## Zn(AsF6)F (space group Imma)
r²SCAN results
constant-volume specific heat (Cv, 298 K): 0.647 kJ/(kg K)

## O1 Sr2 Te1 (space group P4/nmm)
r2SCAN+rVV10 results
constant-volume specific heat (Cv, 298 K): 0.291 kJ/(kg K)

## CaTeO4 (space group Pbcn)
r²SCAN results
constant-volume specific heat (Cv, 298 K): 0.479 kJ/(kg K)

## Se2 Si1 Sr2 Te2 (space group P21/m)
r2SCAN+rVV10 results
constant-volume specific heat (Cv, 298 K): 0.268 kJ/(kg K)

## manganese vanadium fluoride (MnVF6) (space group P-1)
r2SCAN+U results
constant-volume specific heat (Cv, 298 K): 0.759 kJ/(kg K)

## hexagonal elpasolite Cs2NaAlF6 (space group R-3m)
r²SCAN results
constant-volume specific heat (Cv, 298 K): 0.499 kJ/(kg K)

## cadmium uranium oxide (Cd2UO5) (space group C2/c)
r²SCAN results
constant-volume specific heat (Cv, 298 K): 0.305 kJ/(kg K)

## magnesium aluminum oxide (MgAl10O16) (space group R3m)
r²SCAN results
constant-volume specific heat (Cv, 298 K): 0.780 kJ/(kg K)

## Sn(SCN)F (space group Pnma)
r2SCAN+rVV10 results
constant-volume specific heat (Cv, 298 K): 0.511 kJ/(kg K)

## strontium palladium oxide (Sr4PdO6) (space group R-3c)
r²SCAN results
constant-volume specific heat (Cv, 298 K): 0.417 kJ/(kg K)

## La3Sb5O12 (space group I-43m)
r²SCAN results
constant-volume specific heat (Cv, 298 K): 0.338 kJ/(kg K)

## alpha-quartz-type GaAsO4 (space group P3121)
r²SCAN results
constant-volume specific heat (Cv, 298 K): 0.505 kJ/(kg K)

## F7 Pb1 Sb1 (space group P-1)
r2SCAN+rVV10 results
constant-volume specific heat (Cv, 298 K): 0.404 kJ/(kg K)

## wolframite-type nickel tungstate
r2SCAN+U results
constant-volume specific heat (Cv, 298 K): 0.357 kJ/(kg K)

## calcium rhodium oxide (CaRh2O4) (space group Pnma)
r²SCAN results
constant-volume specific heat (Cv, 298 K): 0.422 kJ/(kg K)

## strontium calcium oxide (Sr3CaO4) (space group Pm-3m)
r²SCAN results
constant-volume specific heat (Cv, 298 K): 0.483 kJ/(kg K)

## cesium rhodium oxide (Cs3RhO3) (space group Cmcm)
r2SCAN+rVV10 results
constant-volume specific heat (Cv, 298 K): 0.281 kJ/(kg K)

## Y2SnTe4 (space group C2/m)
r2SCAN+rVV10 results
constant-volume specific heat (Cv, 298 K): 0.212 kJ/(kg K)

## NaDySe2 (space group R-3m)
r2SCAN+rVV10 results
constant-volume specific heat (Cv, 298 K): 0.280 kJ/(kg K)

## PtInF6 (space group P-1)
r²SCAN results
constant-volume specific heat (Cv, 298 K): 0.398 kJ/(kg K)

## jarosite (KFe3(SO4)2(OH)6)
r2SCAN+U results
constant-volume specific heat (Cv, 298 K): 0.778 kJ/(kg K)

## Ge1 P4 Sn1 Zn2 (space group I-4)
r²SCAN results
constant-volume specific heat (Cv, 298 K): 0.396 kJ/(kg K)

## BaAgAuSnSe4 (space group C2)
r2SCAN+rVV10 results
constant-volume specific heat (Cv, 298 K): 0.220 kJ/(kg K)

## K2Ni(CO3)2·4H2O (space group P21/c)
r2SCAN+U+rVV10 results
constant-volume specific heat (Cv, 298 K): 0.904 kJ/(kg K)